DFT results

Formula & Symmetry & System & Functional & Remark & Result \\
\hline
cleavage of hydrogen from surface-bound CH₃CHCH, with CH₂CHCH and H both staying adsorbed, on Ni₂Al₃(101̄1) terminated by aluminum & - & - & harmonic transition-state theory on optB88-vdW//rev-vdW-DF2 & the same calculation in rev-vdW-DF2 missed its lab check on barriers & log10 of the forward rate constant in s⁻¹ (200 °C) 2.3; log10 of the forward rate constant in s⁻¹ (300 °C) 4.2; log10 of the forward rate constant in s⁻¹ (400 °C) 5.5; log10 of the backward rate constant in s⁻¹ (300 °C, per site at unit coverages) 0.2 \\
ordered AlSb₀.₅As₀.₅ & P4̄m2 & substitutional Mg impurity at the Al site (MgAl), ordered alloy, chemical potentials referenced to the elemental phases & rev-vdW-DF2 with HSE06 band edges & not checked against measurements & formation energy with Fermi level in mid gap 0.30 eV; most stable charge with Fermi level in mid gap -1 e \\